DFT results

We ran LC-ωPBE-D3(BJ)/SMD//B3LYP-D4 on the aqueous cleavage of the Si-O bond of Si(CH(CH3)2)(OH)2-OSiH3 (a cluster model of a low-k film or a silane's monolayer) by HF (3 further explicit waters, etchant at 1 mol/L, associative path) (remark: this method missed its lab check) and found that its Gibbs energy barrier at 25 °C (largest rise from the reactants or any minimum reached first) is 70.5 kJ/mol and its log10 of the Eyring rate per bond in s⁻¹ (25 °C, 1 mol/L of etchant) is 0.4.

We ran LAK on r2SCAN geometries on an In atom (neighbours O at 2.07, 2.10, 2.10, 2.16 and 2.44 Å; nearest metal In at 3.13 Å; 3.77 Å from the defect) at interstitial H (charge +1; as a hydroxyl; nearest metals Ga at 2.6 Å, Zn at 2.7 Å, In at 2.7 Å, In at 3.0 Å and In at 3.0 Å) in InGaZnO4 quenched into the amorphous state at 270 K ps⁻¹ (remark: such values missed their lab check, which had only other elements; a learned potential made the glass; includes a lasting rearrangement of the glass) and found that its quadrupole coupling C_Q of ¹¹⁵In is 87 MHz and its field-gradient asymmetry η is 0.51.

We ran rev-vdW-DF2//r2SCAN+rVV10 on SF4 adsorbed on OH-terminated amorphous SiO2 (4.1 OH nm⁻²) (not dissociated, surface concentration 0.69E14 cm-2) (remark: the same calculation in r2SCAN+rVV10 missed its lab check; one small patch, and a learned potential made the glass; the surface is metastable, as it has a lower form) and found that its adsorption energy (negative if bound) is -0.55 eV.

When an O atom (neighbours Ga at 1.82 Å (which has 3 O), Ga at 2.04 Å (5 O), In at 2.14 Å (5 O); 3.03 Å from the defect) at an O vacancy (charge +1; the missing O was bonded to 3 Ga; nearest metals Ga at 1.8 Å, Ga at 2.2 Å, Ga at 2.4 Å, Ga at 3.4 Å and Ga at 3.5 Å) in amorphous oxide of In and Ga in the atomic ratio 1:5 is calculated with LAK on r2SCAN geometries (remark: not checked against measurements; a learned potential made the glass; this form is never the stable one in HSE06), the isotropic ¹⁷O hyperfine coupling is -36.5 MHz, the principal ¹⁷O hyperfine value (smallest in size) is -24.6 MHz, the principal ¹⁷O hyperfine value (middle in size) is -25.2 MHz and the principal ¹⁷O hyperfine value (largest in size) is -59.9 MHz.

When the surface of amorphous Al2O3, initially clean, with HCl adsorbed at an areal density of 5.4 nm⁻² (surface area of 1.11 nm² per cell) is calculated with RPBE//r2SCAN+rVV10 (remark: a rebuilt layer, which a real surface needn't reach; one patch of a glass that a learned potential made), the shift of the vacuum level from the unmodified surface (against the potential deep in the slab) is 1.36 eV.

When the reaction SiH4* → SiH3* + H* on Sc/Si-terminated ScSi(010) (axes c < a < b) is calculated with harmonic transition-state theory on RPBE//rev-vdW-DF2, the log10 of the forward rate constant in s⁻¹ (200 °C) is 10.3, the log10 of the forward rate constant in s⁻¹ (300 °C) is 10.7, the log10 of the forward rate constant in s⁻¹ (400 °C) is 11.0, the log10 of the backward rate constant in s⁻¹ (300 °C, per site at unit coverages) is 7.5 and the log10 of the reaction probability per collision from the gas (300 °C) is -0.1.

When the initial uptake of TaCl5 after the inhibitor aniline (100 Pa; a layer with a one-molecule gap in each cell wherever it stays) on clean W(110) vs. amorphous SiO2 with 4.1 OH/nm² (precursor pressure at the surface 10 Pa) is calculated with transition-state theory on r2SCAN+rVV10 (no better than guessing on published processes) (remark: this method missed its lab check on sticking probabilities; first steps on ideal surfaces, not a film's selectivity; one patch of a glass that a learned potential made; the slab has a lower form; this approach missed its lab check on selectivity; uptake on W(110) may be too high), the log10 of the uptake rate on W(110) over that on SiO2 (250 °C) is 0.0, the log10 of the uptake rate on W(110) over that on SiO2 (400 °C) is 0.2 and the log10 of the uptake rate on W(110) over that on SiO2 (550 °C) is 0.4.

We ran r2SCAN+rVV10//rev-vdW-DF2 on dissociation of adsorbed SiH3OC(CH3)(CHC(CH3)(O)) into adsorbed SiH2OC(CH3)(CHC(CH3)(O)) and an adsorbed H atom on the (10-15) surface of Ru (remark: the same calculation in rev-vdW-DF2 missed its lab check; it probably has a faster way to split; no saddle, as the path falls straight to the products; a reactant or product has no intact minimum) and found that its energy of the proposed path's top relative to the gas-phase reactant is -1.78 eV.

When an O vacancy near the interface of amorphous Al2O3 on amorphous InGaZnO4 (2.4 Å into the amorphous InGaZnO4 from interface 1, total charge 0, reaction: the O vacancy + H2 → 2 H on its cations) is calculated with HISS (remark: one path at one site in one model; the reactants have a lower arrangement; not checked against measurements), the forward barrier is 0.08 eV and the reaction energy (final less initial state) is -1.62 eV.

We ran r2SCAN+rVV10 on R3c-LiTaO3, 180° wall on (11-20) (Y wall, -2% biaxial strain perpendicular to the polar axis) (remark: not checked against measurements) and found that its wall energy is 96.1 mJ/m², its barrier for the whole wall to move one step is 42.9 mJ/m², its change in polarization across the wall is 132.2 μC/cm², its expansion across the wall is 1 pm and its largest Bloch-like polar displacement in the wall is 0.04 Å.

We ran HSE06 (partly with r2SCAN force constants) + T-matrix and Boltzmann transport on P substituting for O in wurtzite beryllium oxide (charge state q = 0, spin S = 1/2, defect density 1×10²⁰ cm⁻³) (remark: the same calculation in r2SCAN missed its lab check; leaves out scattering by the defect's spin or reorientation; the change in the bonds probably reaches beyond the atoms calculated; from a small supercell, whose images affect the defect strongly) and found that its mean phonon-defect scattering rate from the force-constant change alone (3 THz) is 4.2 ns⁻¹, its mean phonon-defect scattering rate from the force-constant change alone (4 THz) is 18 ns⁻¹, its mean phonon-defect scattering rate from the force-constant change alone (6 THz) is 160 ns⁻¹, its mean phonon-defect scattering rate from the force-constant change alone (8 THz) is 170 ns⁻¹, its mean phonon-defect scattering rate from the force-constant change alone (12 THz) is 140 ns⁻¹ and its mean phonon-defect scattering rate from the force-constant change alone (16 THz) is 130 ns⁻¹.

When the reaction [C2H3O2]* + Ru(cymene)(chd) → [C2H3O2]Ru(cymene)* + chd (Ru(cymene)(chd) = (1,3-cyclohexadiene)(p-cymene)ruthenium) at a full inhibitor layer of acetic acid (bound by AcOH + NH2* → C2H3O2* + NH3; 4.3 per nm²) on a-Si3N4 surface bearing 4.3 NH2 groups and 4.3 NH groups per nm² (A = 1.16 nm² per cell) is calculated with HSE06-D3(BJ)//r2SCAN+rVV10 (remark: not checked against measurements; its edge-sharing tetrahedra may be unusually reactive; one patch of a glass that a learned potential made; the slab has a lower form), the reaction energy (from the separated reactants to the separated products) is 2.53 eV.